DFT results

With r2SCAN, we obtain for monoclinic Ta16Ru2C9 in No. 12 (middle pair) (remark: doubtful) an interaction energy of the pair (negative for attraction) of -0.232 eV.
Calculations on a neutral C vacancy (site 1 of 2) in Ti5Ru2C3 in R-3m (40-atom cell) with r2SCAN yield a mean outward shift of the defect site's first shell of neighbours of 0.073 Å and a largest shift of a host atom of 0.092 Å.
Calculations on a substitutional Rh impurity at the Ag site in chalcopyrite silver gallium telluride (1 in 8) with PBEsol (remark: doubtful: the moment doesn't fit the electron count, so bands are partly filled on this k-mesh) yield a net spin moment of the cell of 1.18 μB and a largest spin moment on one atom of 0.492 μB.
With PBEsol, we obtain for a neutral Cu vacancy in Ni2CuAl3 in P21/m (24-atom cell) a density of states within about 0.4 eV of the Fermi level of 0.320 states/eV per atom.
Calculations on a neutral Ir vacancy (site 3 of 3) in Y2Ir4GaGe3 in P-4m2 (30-atom cell, from the pure elements) with r2SCAN yield a formation energy of 1.21 eV.
With mBEEF, we obtain for a substitutional Be impurity at the Si site in zircon (ZrSiO4) (25% Be) a net spin moment of the cell of 2 μB and a largest spin moment on one atom of 0.379 μB.
Calculations on the (110) surface of TaNbWRu in F-43m (6.7 Å film) with TASK (remark: doubtful) yield a density of states within about 0.2 eV of the Fermi level of 0.779 states/eV per atom.
With r2SCAN, we obtain for a neutral vacancy on the Au sublattice in cubic Ti2MoAu in No. 225 (32-atom cell) a mean outward shift of the defect site's first shell of neighbours of -0.134 Å and a largest shift of a host atom of 0.134 Å.
Calculations on a neutral vacancy on the Sb sublattice in tetragonal ordered In0.25Ga0.5Al0.25Sb in No. 121 (32-atom cell, from the pure elements) with optB88-vdW (remark: doubtful: it includes the strain energy of another functional's geometry) yield a formation energy of 2.11 eV.
With r2SCAN+rVV10, we obtain for a substitutional Sn impurity at the Si site in Mn5Si3-type pentatitanium trisilicide (1 in 12) a substitution energy of 1.44 eV.
Calculations on the (001) surface of Nb4Au in C2/m (16.2 Å film) with HSE06 yield a calculated band gap of 0.00 eV.
Calculations on Y2Pt4InGa in P-3m1 with HSE06 yield a bulk modulus of 134 GPa.
With PBEsol, we obtain for a substitutional As impurity at the Si site in tetragonal CePtSi in No. 109 (25% As) a spin polarisation near the Fermi level of 15.52 %, a net spin moment of the cell of 0.745 μB and a largest spin moment on one atom of 0.238 μB.
With EV93, we obtain for a neutral Hg-on-Te antisite in CdHg2SeTe2 in I-4m2 (30-atom cell) a calculated widest gap near the Fermi level of 0.498 eV and a calculated gap between filled and empty levels of 0.498 eV.
Calculations on NaLi3Po4Se4S4 in C222 with AM05 (remark: doubtful: it includes the strain energy of another functional's geometry) yield an energy of mixing from NaPoSeS and LiPoSeS in the I-4m2 structure of 0.481 meV/atom.
Calculations on a neutral vacancy on the Tl sublattice in triclinic TlHSnF6 in No. 1 (36-atom cell) with DD-RSH-CAM yield a calculated gap between filled and empty levels of 4.101 eV, a net spin moment of the cell of 1 μB and a largest spin moment on one atom of 0.391 μB.